First-principles data

When polar orthorhombic (Pca21) ZrO2 with Ba on 6.25% of the cation sites and Nb on 12.5% of the cation sites (stress-free, one quasi-random Zr26Nb4Ba2O64 cell, uniform polarization reversal with oxygen crossing the cation planes, through Pbcm) is calculated with DFT-PBEsol (remark: not checked against measurements), the ΔEsw (switching barrier) is 76.2 meV per formula unit, the energy of the polarization-reversed state with respect to the starting state, for a fixed dopant arrangement is 1.5 meV per formula unit and the spontaneous polarization Ps (half the switched charge along c) is 63.8 μC/cm². When an SnS-type monolayer of Sn2SSe (Sn and S above, Sn and Se below) (in a form with no polar shift, on its own relaxed lattice) is calculated with DFT-r2SCAN (remark: not checked against measurements), the energy relative to the polar phase is 86.88 meV per 4-atom cell. When a surface Hf atom (bonded to 4 O and 2 F, and to O of the adsorbate; 1.1 Å below the adsorbate-free surface's top heavy atom) beside intact adsorbed O3 on fluorinated monoclinic HfO2(001), with 7.6 bridging F per nm² (coverage 0.95 per nm²) is calculated with PBEsol ΔSCF on r2SCAN+rVV10 geometries (remark: its lab check passed, but had no case like this; one of several forms of this termination; the surface is metastable, as it has a lower form; its calibration, in a metal, may not carry over; less sure for a transition metal in a compound), the Hf 4f7/2 binding energy (referenced to the vacuum level of the adsorbate-free surface, calibrated to one measured line) is 22.31 eV. We ran r2SCAN ΔSCF on r2SCAN+rVV10 geometries on a C atom (in C4F5; bonded to 2 C, and to Si of the surface) of reacted hexafluorobutadiene (split into C4F5 (on Si) and F (on Si)) on Si(100)-(2×1), with one F on each dimer atom (coverage 0.85 per nm²) (remark: not checked against measurements; other products may be lower) and found that its ΔBE(C 1s) vs. gas-phase C4F6 C bonded to 2 C and F is -3.39 eV, its initial-state part of the C 1s shift (relative to C bonded to 2 C and F in gaseous C4F6) is -1.24 eV and its final-state (screening) part of the C 1s shift (relative to C bonded to 2 C and F in gaseous C4F6) is -2.15 eV. When a shorted capacitor of polar (Pca21) HfO2 (001) between Mo(110) electrodes (8 cation planes thick, bcc Mo strained to fit the film, abrupt single-domain model, polarization counted from cubic fluorite, with 1 O removed for each outermost cation at its top interface, polarized away from the top interface) is calculated with PBEsol on r2SCAN+rVV10 geometries (remark: not checked against measurements), the change in electron barrier height at the top interface relative to the stoichiometric interface is -0.26 eV. We ran DFT-r2SCAN on (11-20) cleavage of Y (P63/mmc, no. 194) (bulk interplanar distance at the cut d = 1.84 Å) (remark: a lower, probably false magnetic state was set aside) and found that its traction at a rigid opening displacement of 1.05 Å is 9.17 GPa, its traction at a rigid opening displacement of 1.4 Å is 8.48 GPa, its traction at a rigid opening displacement of 1.9 Å is 6.79 GPa, its traction at a rigid opening displacement of 2.6 Å is 4.20 GPa and its traction at a rigid opening displacement of 3.6 Å is 1.68 GPa. When Na_Zn in ordered Mg0.25Zn0.75Se (P-43m, no. 215) (alloy with ordered site occupancies) is calculated with DD-RSH-CAM (remark: a lower state may be missing; a charge may not be stable; this method missed its lab check on levels), the ZPL of the conduction-band-to-defect transition (initial charge state 0) is 2.87 eV, the dFC (electron capture, initial charge state 0) is 0.44 eV, the mean phonon energy of the q → q − 1 electron-capture transition with q = 0 is 24 meV, the lower-bound estimate of the Huang–Rhys parameter S for electron trapping in charge state 0 is 18.1, the classical CC-diagram barrier to nonradiative electron trapping by a defect of charge 0 is 3.36 eV and the vertical emission energy for radiative electron capture by the 0 state is 2.43 eV. We ran HSE06 on r2SCAN geometries on an O atom (bonded to 2 Ga and 1 Zn; 2.65 Å from the defect) at an O vacancy holding one H (charge -1; as H on metal; the missing O was bonded to 1 In, 2 Ga and 1 Zn; nearest metals Ga at 1.7 Å, Zn at 2.1 Å, In at 2.3 Å, Ga at 2.6 Å and Ga at 3.4 Å) in amorphous 1:4:1 indium-gallium-zinc oxide (remark: such values missed their lab check; a learned potential made the glass; metals trap two of the electrons, and in HSE06 such forms are almost never as stable as charge +1; includes a lasting rearrangement of the glass) and found that its oxygen-17 quadrupolar coupling C_Q is 5.03 MHz. We ran ωB97M-V//ωB97X-D3(BJ) on gaseous AlCl2(iPr-amd) (name: dichloro(N,N'-diisopropylacetamidinato)aluminium) and found that its N 2p contribution to the orbital from which the electron is removed in vertical ionisation is 84 %, its C 2p contribution to the orbital from which the electron is removed in vertical ionisation is 9 % and its rms radius of the orbital vacated by ionization without geometry relaxation is 1.9 Å. We ran harmonic transition-state theory on optB88-vdW//rev-vdW-DF2 on the reaction RhCl(PF3)2* + B* → Rh(PF3)2* + BCl* on Rh(100) (remark: the same calculation in rev-vdW-DF2 missed its lab check on barriers; a ligand is bound by another atom than usual; the barrier may be far too high, as the path may not begin at the reactant's lowest pose) and found that its log10 of the reverse rate constant in s⁻¹ at 300 °C, per site at unit coverages is 7.9. When the reaction H2 → H* + H* (dissociative adsorption) on bare Cu(100) (1.01 nm² cell) is calculated with rev-vdW-DF2//r2SCAN+rVV10 (remark: not checked against measurements), the adsorption energy before reaction (negative if bound) is 0.05 eV and the reaction energy from separated reactants to product is -0.31 eV. We ran DFT-r2SCAN on a Ga vacancy near the Al2O3/GaN(0001) interface (3.4 Å inside GaN from interface 1, Al2O3/GaN on the (0001) Ga face) (remark: one site in one model; one charge is only metastable; the defect moves or rebonds away from this site; includes a wider rearrangement of the stack; the same calculation in HSE06 missed its lab check) and found that its thermodynamic charge transition level ε(+4/+3) referenced to the GaN valence band maximum is -0.12 eV and its thermodynamic charge transition level ε(+2/+1) referenced to the GaN valence band maximum is 2.46 eV. When one additional C atom incorporated in an amorphous TaC matrix (one simulation cell, preferred (lowest-energy) site, with Ta at 2.13, 2.15, 2.19, 2.20, 2.36 Å, ZPE neglected) is calculated with RPBE on rescaled r2SCAN geometries (remark: not checked against measurements; the glass itself settled at a site, which makes this unsure; a cell of the glass isn't fully settled; a most stable site has a host atom moved to another place, and a lower one may have been missed; a learned potential made the glass), the solution energy at the most stable site per atom, relative to diamond is -0.86 eV. When a C atom (in C4CoO4; bonded to O and Co; C-O 1.14 Å, C-Co 1.78 Å; one of 4 alike) of reacted Co2(CO)8 (split into 2 × C4CoO4 (on Co and Si)) on CoSi2(111) (bare, Si-Co-Si termination) (adsorbate coverage of 0.91 per nm²) is calculated with r2SCAN ΔSCF on r2SCAN+rVV10 geometries (remark: not checked against measurements; other products may be lower), the core-level C 1s binding-energy shift (relative to C bonded to O and Co in gaseous Co2(CO)8, a mean over 6 such atoms, after adding the adsorbate-free surface's work function) is -1.87 eV, the initial-state part of the C 1s shift (relative to C bonded to O and Co in gaseous Co2(CO)8, a mean over 6 such atoms, after adding the adsorbate-free surface's work function) is 0.31 eV and the final-state (screening) part of the C 1s shift (relative to C bonded to O and Co in gaseous Co2(CO)8, a mean over 6 such atoms, after adding the adsorbate-free surface's work function) is -2.18 eV. We ran r2SCAN on HSE06 geometries on Hf_Ge–N_O in quartz-type GeO2 (charge +1, spin 1, about C1 symmetry, nucleus: N with 1 Ge at 1.90 Å and 1 Hf at 2.35 Å, part of the defect and with the most spin) and found that its ¹⁴N nuclear quadrupole coupling constant is -3.58 MHz and its site spin magnetisation (Voronoi-cell integration) is 1.850 electrons. When one CH4 molecule on free-standing graphene with a 16-atom hole (four rings, fused as in pyrene) whose 10 rim atoms are replaced by O is calculated with rev-vdW-DF2 on r2SCAN+rVV10 geometries (remark: r2SCAN+rVV10 missed its lab check on the few such cases measured), the adsorption energy at the physisorption minimum (negative for binding) is -0.118 eV. When RhAl (Pm-3m) (in shear on (110) along [001], other stresses relaxed) is calculated with DFT-r2SCAN, the shear stress based on instantaneous area at a shear strain γ of 1.4% is 1.72 GPa, the shear stress based on instantaneous area at a shear strain γ of 3.5% is 4.25 GPa, the shear stress based on instantaneous area at a shear strain γ of 7% is 8.10 GPa, the shear stress based on instantaneous area at a shear strain γ of 10.5% is 11.4 GPa, the shear stress based on instantaneous area at a shear strain γ of 14% is 14.1 GPa and the shear stress based on instantaneous area at a shear strain γ of 17.5% is 16.0 GPa. We ran HSE06 on r2SCAN+rVV10 geometries on the polar Pca2₁ phase of ZrO2 with 12.5 cat.% Sc and compensating vacancies on 3.12% of O sites ((001) epitaxial film, +2% biaxial strain, alloy modeled by one Zr28Sc4O62 SQS) (remark: not checked against measurements; the polar phase is strongly distorted) and found that its computed band gap (counting any defect levels) is 5.14 eV. When the bimolecular gas-phase exchange BCl2CH3 + Al(CH3)3 → BCl(CH3)2 + Al(CH3)2Cl is calculated with ωB97X-D3(BJ), the entropy change from separated reactants to the transition state on the singlet potential energy surface at 298 K and 1 bar is -186.7 J/(mol K) and the ΔZPVE from the separated reactants to the singlet TS is 7.4 kJ/mol. When the reaction Zr* + TMEDA(g) → Zr(TMEDA)* (TMEDA = tetramethylethylenediamine) at a top Zr atom (originally bonded to 6 F; already out on the surface, 6.4 Å from its lattice site) on fluorinated (-111) facet of m-ZrO2 carrying 18.0 F per square nanometre (after surface restructuring, in a cell of 1.33 nm²) is calculated with rev-vdW-DF2//r2SCAN+rVV10 (remark: not checked against measurements; the surface has many rebuilt forms, and lower ones may exist; the surface is metastable, as it has a lower form), the ligand uptake energy (negative = exothermic) is -2.17 eV. When Si_La in hexagonal La2O3 (μ_tot(q = 0) = 1 μB, μ_tot(q = -1) = 0 μB, q = -1 in a metastable atomic configuration) is calculated with HISS (remark: one charge is never the lowest (negative U); depends on the cell's size; from an extrapolated curve; such barriers missed their lab check, and real ones can be far lower), the Eb,n (classical, CC diagram, q = 0 before capture) is 0.04 eV and the Marcus activation energy for electron capture by the defect in charge state 0 is 0.05 eV. We ran harmonic transition-state theory on rev-vdW-DF2 on the reaction AlH(acac)* → Al(acac)* + H* on Al/Cu-terminated θ-CuAl2(101) (acac: acetylacetonate) (remark: this method missed its lab check on barriers) and found that its log10 of the forward rate constant in s⁻¹ at 200 °C is 7.0, its log10 of the forward rate constant in s⁻¹ at 300 °C is 8.5, its log10 of the forward rate constant in s⁻¹ at 400 °C is 9.5 and its log10 of the reverse rate constant in s⁻¹ at 300 °C, per site at unit coverages is 10.7. When Ti_i in Al7BN8 (Cm, no. 8) (ordered alloy, chemical potentials referenced to the elemental phases) is calculated with DFT-HSE06 (remark: a lower state may be missing; a hybrid suits this metal reservoir poorly; not checked against measurements), the formation energy E_f of the defect with charge +4 for a Fermi level at the top of the valence band is -6.55 eV, the formation energy E_f of the defect with charge 0 for a Fermi level at the top of the valence band is 2.52 eV and the formation energy E_f of the defect with charge -2 for a Fermi level at the top of the valence band is 9.77 eV. We ran harmonic transition-state theory on rev-vdW-DF2 on loss of one Cl atom from adsorbed SiClI to the surface, forming SiI* and Cl*, on Si-terminated Mo5Si3(110) (remark: this method missed its lab check on barriers) and found that its log10 of the forward rate constant in s⁻¹ at 200 °C is 4.6, its log10 of the forward rate constant in s⁻¹ at 300 °C is 6.0, its log10 of the forward rate constant in s⁻¹ at 400 °C is 6.9 and its log10 of the reverse rate constant in s⁻¹ at 300 °C, per site at unit coverages is 3.0.